{"compound": "Cs2TlMnCl6", "space_group": "Fm-3m", "system": "(110) surface, 7.5 Å film", "method": "r²SCAN+SOC", "surface formation energy [J/m2]": 0.19}
{"compound": "VRuNiGa", "space_group": "I-4m2, #119", "system": "(100) face, 5.7 Å thick", "method": "HSE06", "remark": "doubtful: it includes the strain energy of another functional's geometry", "surface formation energy [J/m2]": 2.71}